Calculated properties

According to r²SCAN+U, DyFeO3 orthoferrite (at T = 600 K) has a median free path of the heat carriers of 21 nm, a median velocity of the phonons responsible for heat conduction of 2.9 km s⁻¹ and a median phonon lifetime (heat-carrying modes) of 6.5 ps.
At the r²SCAN+rVV10 level, ZnGa2Te3S [P1, #1] (at T = 600 K) shows a phonon thermal conductivity along the a axis of 3.1 W/(m K), a b-axis lattice thermal conductivity of 3.0 W/(m K) and a lattice thermal conductivity along the c axis of 3.5 W/(m K).
At the r²SCAN+rVV10 level, CrPSe3S [C2/m, #12] (at T = 600 K) shows a 3rd-order/2nd-order force ratio in percent for thermal displacements with classical statistics of 24, a percent of heat-carrying phonon scattering due to four-phonon processes of 10 and a Wigner coherence term as a percentage of total κL of 4.
According to HSE, the 3d5/2 core orbital of strontium in BaSrTi2O6 [I4mm, #107] has an EB referred to the valence-band maximum (VBM) of 129.99 eV.
According to r²SCAN, SrS3 [P-421m, #113] (remark: without LO-TO splitting) has a highest Γ-point phonon frequency of 465 cm⁻¹.
According to r²SCAN+rVV10, YAlSe3 [Pm] has a vibrational contribution to the free energy at 50 K of 32 meV/atom, a vibrational contribution to the free energy at 100 K of 27 meV/atom, a vibrational contribution to the free energy at 200 K of 7 meV/atom, a vibrational contribution to the free energy at 298 K of -24 meV/atom, a vibrational contribution to the free energy at 600 K of -162 meV/atom and a vibrational contribution to the free energy at 1000 K of -404 meV/atom.
According to r²SCAN, Ba3Sn2 [P43212, #96] (at T = 300 K) has a grain-interior phonon thermal conductivity parallel to a at 100 nm grain size of 0.59 W/(m K), an intragranular κ_lat along the b axis (grain size 100 nm) of 0.59 W/(m K) and a κL along c in a single 100 nm grain of 0.56 W/(m K).
According to r²SCAN+U, VO(SeO3) [P21/c, #14] has a √⟨u²⟩ per Cartesian component for V at 0 K of 0.040 Å, a √⟨u²⟩ per Cartesian component for Se at 0 K of 0.038 Å and a √⟨u²⟩ per Cartesian component for O at 0 K of 0.061 Å.
At the r²SCAN+SOC level, hole carriers in BaBAsO5 [P3121, #152] shows an absolute Seebeck coefficient S(T = 600 K) at doping level N = 1e+18 cm⁻³ of 726 uV/K, an absolute Seebeck coefficient S(T = 600 K) at doping level N = 1e+19 cm⁻³ of 527 uV/K, an absolute Seebeck coefficient S(T = 600 K) at doping level N = 1e+20 cm⁻³ of 328 uV/K and an absolute Seebeck coefficient S(T = 600 K) at doping level N = 1e+21 cm⁻³ of 119 uV/K.
At the r²SCAN level, ZrRu2 [P63/mmc] shows a relative increase in electrical resistivity with temperature at 300 K of 0.36 % per K, a resistivity ρ at T = 77 K of 19 micro-ohm cm, a 8 nm wire resistivity at 300 K along the best of three axes of 98 micro-ohm cm, a current-weighted average electron MFP ⟨ℓ⟩ at 300 K of 1.4 nm, a transport relaxation time τtr (Drude model, 300 K) of 5.1 fs and a κe (Wiedemann–Franz, 300 K) of 6.3 W/(m K).
At the r²SCAN+SOC level, hole carriers in AgBi(SO4)2 [R-3, #148] shows an absolute Seebeck coefficient S(T = 900 K) at doping level N = 1e+18 cm⁻³ of 826 uV/K, an absolute Seebeck coefficient S(T = 900 K) at doping level N = 1e+19 cm⁻³ of 628 uV/K, an absolute Seebeck coefficient S(T = 900 K) at doping level N = 1e+20 cm⁻³ of 430 uV/K and an absolute Seebeck coefficient S(T = 900 K) at doping level N = 1e+21 cm⁻³ of 230 uV/K.
At the HSE06+SOC level, BaCu2GeSeS3 [P1, #1] shows an undoped electrical conductivity over relaxation time along the best-conducting direction at 900 K of 0.00021 ×10¹⁸ per Ω m s, a second-highest principal conductivity over scattering time at 900 K without doping of 0.00018 ×10¹⁸ per Ω m s and an undoped electrical conductivity over relaxation time along the third principal axis at 900 K of 0.00016 ×10¹⁸ per Ω m s.
According to r²SCAN+U, Y3Ga3Cr2O12 [Ia-3d, #230] has a √⟨u²⟩ per Cartesian component for Y at 298 K of 0.063 Å, a √⟨u²⟩ per Cartesian component for Ga at 298 K of 0.061 Å, a √⟨u²⟩ per Cartesian component for Cr at 298 K of 0.055 Å and a √⟨u²⟩ per Cartesian component for O at 298 K of 0.070 Å.
At the HSE06+SOC level, hole carriers in AgBiSnS3 [P21/m, #11] shows an absolute Seebeck coefficient S(T = 600 K) at doping level N = 1e+18 cm⁻³ of 617 uV/K, an absolute Seebeck coefficient S(T = 600 K) at doping level N = 1e+19 cm⁻³ of 420 uV/K, an absolute Seebeck coefficient S(T = 600 K) at doping level N = 1e+20 cm⁻³ of 230 uV/K and an absolute Seebeck coefficient S(T = 600 K) at doping level N = 1e+21 cm⁻³ of 81 uV/K.
At the HSE level, MgCr2O4 [Cmcm, #63] shows an ε∞ of 4.60, an optical index n of 2.15, a n_max − n_min of 0.056, a below-bandgap Fresnel reflectance of 0.133 and an electronic polarisability of 8.54 Å³ per formula unit. Measurements on MgCr2O4 (picrochromite, cubic, Fd-3m) find a refractive index of 2 (at 589 nm).
At the r²SCAN+SOC level, holes in CaLaCuSe2S [Cmcm] shows an absolute Seebeck coefficient S(T = 900 K) at doping level N = 1e+18 cm⁻³ of 767 uV/K, an absolute Seebeck coefficient S(T = 900 K) at doping level N = 1e+19 cm⁻³ of 574 uV/K, an absolute Seebeck coefficient S(T = 900 K) at doping level N = 1e+20 cm⁻³ of 378 uV/K and an absolute Seebeck coefficient S(T = 900 K) at doping level N = 1e+21 cm⁻³ of 192 uV/K.
According to r²SCAN, ZnAlBS4 [I-4, #82] has a dimensionless Fröhlich coupling strength for electrons of 0.825, a binding energy of the electron polaron of 38 meV, an electron polaron effective mass of 0.59 m₀, an αh of 1.33, a polaron binding energy Ep (holes) of 62 meV and a polaronic hole mass of 1.6 m₀.
At the r²SCAN level, MgHgSi2As4 [I-4, #82] shows an As c-axis RMS displacement at 298 K of 0.103 Å and a root mean square atomic displacement (As, ⊥ c, 298 K) of 0.095 Å.
At the r²SCAN level, AgP2 [P21/c] shows a vibrational contribution to the free energy at 50 K of 42 meV/atom, a vibrational contribution to the free energy at 100 K of 38 meV/atom, a vibrational contribution to the free energy at 200 K of 20 meV/atom, a vibrational contribution to the free energy at 298 K of -7 meV/atom, a vibrational contribution to the free energy at 600 K of -130 meV/atom and a vibrational contribution to the free energy at 1000 K of -352 meV/atom.
At the r²SCAN level, trirutile-type MgTa2O6 shows a position of the strongest infrared absorption band of 277 cm⁻¹, an integrated molar absorption coefficient of the strongest IR band of 3993 km/mol, an IR intensity summed over all modes of 13483 km/mol and a maximum polar LO phonon wavenumber of 884 cm⁻¹.
At the r²SCAN+SOC level, PtGeS [Pca21, #29] (remark: The undoped crystal's own electrons and holes change the coefficient by 10 μV/K or more up to 10¹⁸ per cm³ at 900 K, and the second set's often at heavier doping and lower temperature too. Those values hang on the gap, and on giving electrons and holes the same relaxation time. r2SCAN usually makes a gap too narrow. HSE06 gives these bands a gap of 1.39 eV) shows an intrinsic Saa(600 K) of -303 uV/K, an intrinsic Saa(900 K) of -192 uV/K, an intrinsic Seebeck coefficient along the b axis at 600 K of -26 uV/K, an intrinsic Seebeck coefficient along the b axis at 900 K of -16 uV/K, a Sc (undoped, 600 K) of -456 uV/K and a Sc (undoped, 900 K) of -294 uV/K.
According to HSE06+SOC, holes in BiCuOSe [P4/nmm] has an absolute Seebeck coefficient S(T = 900 K) at doping level N = 1e+18 cm⁻³ of -138 uV/K, an absolute Seebeck coefficient S(T = 900 K) at doping level N = 1e+19 cm⁻³ of 466 uV/K, an absolute Seebeck coefficient S(T = 900 K) at doping level N = 1e+20 cm⁻³ of 384 uV/K and an absolute Seebeck coefficient S(T = 900 K) at doping level N = 1e+21 cm⁻³ of 190 uV/K.
At the r²SCAN level, Nb3Ru [Pm-3n, #223] shows a Nb–Nb nearest-neighbor distance of 2.57 Å and a Nb–Ru nearest-neighbor distance of 2.87 Å.
According to HSE06+SOC, hole carriers in Ba2CaB6O12 [R-3, #148] has an absolute Seebeck coefficient S(T = 300 K) at doping level N = 1e+18 cm⁻³ of 726 uV/K, an absolute Seebeck coefficient S(T = 300 K) at doping level N = 1e+19 cm⁻³ of 528 uV/K, an absolute Seebeck coefficient S(T = 300 K) at doping level N = 1e+20 cm⁻³ of 329 uV/K and an absolute Seebeck coefficient S(T = 300 K) at doping level N = 1e+21 cm⁻³ of 127 uV/K.
At the r²SCAN+SOC level, negative charge carriers (e⁻) in CdZnS2 [Pna21, #33] shows an absolute Seebeck coefficient S(T = 600 K) at doping level N = 1e+18 cm⁻³ of -367 uV/K, an absolute Seebeck coefficient S(T = 600 K) at doping level N = 1e+19 cm⁻³ of -181 uV/K and an absolute Seebeck coefficient S(T = 600 K) at doping level N = 1e+20 cm⁻³ of -57 uV/K.
At the r²SCAN+rVV10 level, HfGeTe [P4/nmm, #129] (remark: may be too low, without LO-TO splitting) shows a high-frequency edge of the phonon DOS of 219 cm⁻¹.
According to r²SCAN, Ag2S2O7 [P-1, #2] has a maximum polar LO phonon wavenumber of 1319 cm⁻¹.
At the GGA-PBEsol level, L21 Co2ZrSn shows a current-weighted average electron MFP ⟨ℓ⟩ at 300 K of 12 nm and a spin polarisation of the current towards the majority spin of 100 %.
At the r²SCAN level, CaAg2P4O12 [P4/nbm, #125] (at T = 300 K) shows a frequency ω at which the normalized cumulative κL of 100 nm grains reaches 50% of 94 cm⁻¹ and a frequency ω at which the normalized cumulative κL of 100 nm grains reaches 90% of 495 cm⁻¹.
According to r²SCAN, K2PtC2 [P-3m1] has a dimensionless Fröhlich coupling strength for electrons of 1.36, a binding energy of the electron polaron of 24 meV, an electron polaron effective mass of 0.35 m₀ and an averaged LO-phonon energy ELO of 17 meV.
According to r²SCAN+SOC, hole carriers in tetragonal SrMoO4 has a maximum power factor divided by relaxation time at 300 K of 18 ×10¹⁰ W/(m K² s), a maximum power factor divided by relaxation time at 600 K of 26 ×10¹⁰ W/(m K² s) and a maximum power factor divided by relaxation time at 900 K of 26 ×10¹⁰ W/(m K² s).
At the PBEsol+SOC level, YbNiAl [P-62m, #189] shows a highest phonon energy ħω_max of 39 meV.